compound	system	functional	remark	¹⁷O quadrupole coupling constant (C_Q) [MHz]
amorphous InGaZnO_x (In/Ga/Zn molar ratio 1/1/2)	O atom (bonded to 2 Ga and 1 Zn; 3.37 Å from the defect) at interstitial H (charge -1; as a hydroxyl; nearest metals Zn at 2.5 Å, In at 2.6 Å, Zn at 2.6 Å, Zn at 2.9 Å and Zn at 3.0 Å)	LAK on r²SCAN geometries	such values missed their lab check; a learned potential made the glass; it may ionize in a larger cell; metals trap two of the electrons, and in HSE06 such forms are almost never as stable as charge +1; includes a lasting rearrangement of the glass	4.60